Simulation summary

m-HfO2, complex formed by La on the Hf site and an O-site vacancy, O site surrounded by 3 Hf atoms averaging 2.08 Å away, m_tot(q = +1) = 0 μB, m_tot(q = 0) = 1 μB
functional: DFT-r2SCAN
remark: the host also self-traps holes; such barriers missed their lab check, and real ones can be far lower
Eb,p (classical, CC diagram, q = 0 before capture): 1.13 eV
Marcus barrier for hole capture in charge state 0: 0.85 eV